Simulation summary

- Fe5GaSn2 (space group Cmmm): DFT-r2SCAN near-Fermi-level density of states (DOS, window half-width ≈ 0.4 eV) 0.650 states/eV per atom, DOS spin polarization near EF -62.32 %, maximum local spin moment 2.774 μB
- CoNi2Ga6 (space group P-3m1), Au substituting for Ni, 1 in 8: MS1 near-Fermi-level density of states (DOS, window half-width ≈ 0.4 eV) 0.493 states/eV per atom
- Hf4ZrTiN6 (space group P3): HISS near-Fermi-level density of states (DOS, window half-width ≈ 0.4 eV) 0.208 states/eV per atom
- MnAl (space group P4/mmm): AM05 near-Fermi-level density of states (DOS, window half-width ≈ 0.4 eV) 0.617 states/eV per atom, DOS spin polarization near EF -41.67 %, maximum local spin moment 2.253 μB [observed: MnAl (τ, P4/mmm): ordered moment = 1.94 μB (for Mn)]
- Au2AgIn2Sn (space group P-4m2): DFT-PBEsol near-Fermi-level density of states (DOS, window half-width ≈ 0.4 eV) 0.352 states/eV per atom
- RuCu5 (space group C2/m): vdW-DF3-opt1 near-Fermi-level density of states (DOS, window half-width ≈ 0.4 eV) 0.531 states/eV per atom
- Tl2TcFCl5 (space group I4mm): DFT-PBEsol (remark: doubtful: the average over energy may be far from the value at the Fermi level itself, and can even change the other way) near-Fermi-level density of states (DOS, window half-width ≈ 0.4 eV) 0.823 states/eV per atom
- Zr3Ti5Si4 (space group Pm): DFT-PBEsol near-Fermi-level density of states (DOS, window half-width ≈ 0.4 eV) 0.683 states/eV per atom, alloy formation enthalpy from the I4/mcm parent compounds Zr2Si and Ti2Si 43.57 meV/atom
- ordered Hf0.75Ti0.25Bi (space group Pmmn): r2SCAN+D3(BJ)-ATM near-Fermi-level density of states (DOS, window half-width ≈ 0.4 eV) 0.719 states/eV per atom
- Ti2MoAl5 (space group P4/mmm), Zr substituting for Ti (site 2 of 2), 1 in 8: GAM near-Fermi-level density of states (DOS, window half-width ≈ 0.4 eV) 0.739 states/eV per atom
- Co7Pd4Ni3 (space group P3m1), Pt substituting for Pd (site 4 of 4), 25% Pt: DFT-r2SCAN near-Fermi-level density of states (DOS, window half-width ≈ 0.4 eV) 0.895 states/eV per atom, DOS spin polarization near EF -62.06 %, net spin magnetic moment per cell 16.25 μB, maximum local spin moment 2.059 μB
- SrCaPd4In2 (space group P-6m2), neutral antisite In on the Ca sublattice, 32 atoms per supercell: DFT-r2SCAN near-Fermi-level density of states (DOS, window half-width ≈ 0.4 eV) 0.434 states/eV per atom